Calculated properties

| formula | symmetry | case | theory | remark | result |
|---|---|---|---|---|---|
| As1 Na1 Sr1 | F-43m, cubic | (110) slab, 15.1 Å thick film | SOGGA | - | ionization potential 3.6 eV |
| Mg2Ir5ZnB2 | P4/mbm | neutral Ir-on-Zn antisite, 40-atom cell | PBEsol | - | density of states N(E) averaged over approximately E_F ± 0.4 eV 0.421 states/eV per atom |
| Ni8 Zn3 Zr1 | P3m1, trigonal | neutral nickel vacancy (site 1 of 4), supercell of 36 atoms | TASK | - | density of states N(E) averaged over approximately E_F ± 0.4 eV 0.899 states/eV per atom |
| Al1 P1 S1 Si1 | P3m1, trigonal | - | HSE06+D3 | - | theoretical minimum vertical band gap 2.868 eV; hole effective mass (harmonic mean over directions) 0.589 m_e |
| ordered Mg0.4Hg0.2Zn0.4Se | R3m, rhombohedral | (11-20) slab, 6.2 Å thick film | HSE03 | - | EA 3.7 eV |
| CaMgYZn | - | (110) film, about 10 Å thick | optB88-vdW | doubtful | density of states N(E) averaged over approximately E_F ± 0.2 eV 0.819 states/eV per atom |
| Hf1 Rh2 Y2 | P4/mbm, tetragonal | (100) slab, 6.9 Å thick film | vdW-DF-cx | - | density of states N(E) averaged over approximately E_F ± 0.2 eV 1.083 states/eV per atom |
| Al1 Au1 La1 | Imm2, orthorhombic | (100) slab, 9.2 Å thick film | r2SCAN | - | surface formation energy 1.2 J/m² |
| BaMg2AuSi | I4mm | - | PET-OMat-S (machine-learned potential) | - | formation energy from the elements -0.5 eV/atom |
| NbIr | Pmma | Au substituting for Nb (site 2 of 2), 1 in 12 | r2SCAN | - | density of states N(E) averaged over approximately E_F ± 0.4 eV 0.719 states/eV per atom |
| C1 Ga1 V2 | P63/mmc, hexagonal | (10-10) slab, 7.5 Å thick film | PBEsol | - | theoretical band gap E_g 0.0 eV |
| Mg1 Pt2 Sr1 Ti1 | I-4m2, tetragonal | (100) slab, 8.5 Å thick film | r2SCAN | - | average nearest-neighbour interatomic distance 2.660 Å; distance between the top and bottom atomic planes of the slab 6.710 Å; shortest interatomic distance d_min 2.449 Å |
| B2 In1 O6 Sr1 | R-3, rhombohedral | silicon at the boron position, 1 in every 8 substituted | HSE06 | doubtful: it includes the strain energy of another functional's geometry | substitutional energy -2.3 eV |
| As3 N1 O2 Si4 | P1, triclinic | - | SevenNet-0 (machine-learned potential) | - | bulk modulus B 40 GPa |
| double perovskite Ba2CoMoO6 | - | tungsten at the molybdenum position, 1 in every 4 substituted | PBEsol+DMFT | - | max. long-lived d moment (PM state) 2.851 μ_B; largest equal-time local magnetic moment of any d shell 2.888 μ_B |
| ordered PdSe0.5S1.5 | P21, monoclinic | (100) slab, 17.3 Å thick film | MS-PBEl | - | theoretical band gap E_g 0.3 eV |
| Cl1 H1 S1 Zr1 | R3m, rhombohedral | neutral chlorine vacancy, supercell size: 28 atoms, reference: pure elements | rev-vdW-DF2 | - | E_f 3.8 eV |
| At3 Cd1 | C2, monoclinic | neutral astatine vacancy (site 3 of 4), supercell of 32 atoms | PBEsol | - | theoretical largest spacing between adjacent energy levels near the Fermi level 0.789 eV; theoretical highest occupied to lowest unoccupied eigenvalue gap 0.193 eV |
| Co1 Hf1 Si1 | P4/nmm, tetragonal | (100) slab, 9.2 Å thick film | r2SCAN | - | average nearest-neighbour interatomic distance 2.398 Å; distance between the top and bottom atomic planes of the slab 7.646 Å; shortest interatomic distance d_min 2.237 Å |
| BaMg2FeH8 | P-3m1 | (10-10) surface, 11.7 Å film | HISS | - | EA 1.4 eV |
| Ag5 Pt6 | C2/m, monoclinic | (100) slab, 22.1 Å thick film | r2SCAN | - | surface formation energy 1.8 J/m² |
| Co3Si | P63/mmc | Cu substituting for Co, 1 in 18 | r2SCAN+rVV10 | - | density of states N(E) averaged over approximately E_F ± 0.4 eV 1.063 states/eV per atom |
| tantalum metal | Im-3m, cubic | substitutional yttrium, with 1.85% yttrium | r2SCAN | - | density of states N(E) averaged over approximately E_F ± 0.4 eV 1.267 states/eV per atom |
| Al1 Fe2 Pd8 | C2/m, monoclinic | (100) slab, 19.8 Å thick film | GAM | - | work function 4.1 eV |
| K2PbSeTe | P21/m | - | r2SCAN | - | theoretical largest spacing between adjacent energy levels near the Fermi level 1.381 eV; theoretical highest occupied to lowest unoccupied eigenvalue gap 1.381 eV |
| Ag1 Au2 Nb1 | Cm, monoclinic | - | r2SCAN | - | a-axis lattice constant 5.077 Å; unit-cell edge length b 2.931 Å; lattice parameter c 9.596 Å |
| Cu2HgSnS4 | I-42m | Mo substituting for Hg, 1 in 4 | HSE06 | - | theoretical highest occupied to lowest unoccupied eigenvalue gap 0.000 eV; maximum local spin moment 1.361 μ_B |
| V2Pd3 | I4/mmm | Ni substituting for Pd (next to 4 Pd and 8 V), 1 in 15 | r2SCAN | - | substitutional energy 0.2 eV |
| ordered GaTe0.5Se0.5 | - | neutral selenium vacancy in a sheet, supercell of 32 atoms | HSE06 | - | ionization potential 5.6 eV |
| Rb2CaThSe4 | P2/m | neutral Se vacancy (next to 1 Ca and 2 Th), 32-atom cell, from the pure elements | PBEsol | - | E_f 4.6 eV |
| ordered Ga0.5Al0.5P0.5As0.5 | P3m1, trigonal | (11-20) slab, 3.9 Å thick film | PET-OMat-S (machine-learned potential) | - | surface formation energy 0.5 J/m² |
| Al1 Mn2 O6 | P-31m, trigonal | (10-10) slab, 16.3 Å thick film | optPBE-vdW | - | density of states N(E) averaged over approximately E_F ± 0.2 eV 0.406 states/eV per atom; spin polarisation in the vicinity of the Fermi level 98.77 %; maximum local spin moment 2.488 μ_B |